Calculated properties

Calculations on the dissociation of adsorbed CH3CH2OH into CH2CH2OH* and H* on Ru(0001) bearing 1.3 2,4-dimethylpentadienyl per nm² (1.59 nm² cell, dmpd: 2,4-dimethylpentadienyl) with harmonic transition-state theory on r²SCAN+rVV10//rev-vdW-DF2 (remark: the same calculation in rev-vdW-DF2 missed its lab check on clean surfaces' barriers; any barrier to entering the layer is left out) yield a log10 of the unblocked reaction probability per gas-surface encounter at 300 °C (no blocking by the layer) of -1.5.
Calculations on the reaction Mo((CH3)3CN)2(N(CH3)2)2* → Mo((CH3)3CN)2(N(CH3)2)* + N(CH3)2* on Mo(321) precovered with 1.8 (CH3)3CN per nm² (periodic surface cell of 1.67 square nanometres) with harmonic transition-state theory on r²SCAN+rVV10//rev-vdW-DF2 (remark: the same calculation in rev-vdW-DF2 missed its lab check on clean surfaces' barriers; may be too fast, as any rise to the separated fragments isn't counted) yield a log10 of the unblocked reaction probability per gas-surface encounter at 300 °C (no blocking by the layer) of 0.0.
With harmonic transition-state theory on RPBE//rev-vdW-DF2, we obtain for the reaction HI* → H* + I* on Ir(111) precovered with 7.8 CO per nm² (1.03 nm² cell) (remark: the layer rearranges into a higher form than its reference, and a lower one may exist; any barrier to entering the layer is left out; the saddle is mainly another motion than the bond's breaking) a log10 of the unblocked reaction probability per gas-surface encounter at 300 °C (no blocking by the layer) of -9.9.